compound; symmetry; method; result
ordered Mg0.5Cd0.5Te; P3m1; r²SCAN+SOC; "energy separation of the spin-split valence bands 0.00 meV; conduction-band spin splitting Δ_c 0.00 meV; spin-splitting strength α in the conduction band 0.31 eV Å"
intermetallic Co4NiIr3; C2/m; DFT (r2SCAN); "C44 165 GPa; C55 85.2 GPa; C66 147 GPa; C15 -41.7 GPa; C25 -5.4 GPa; C35 44.0 GPa"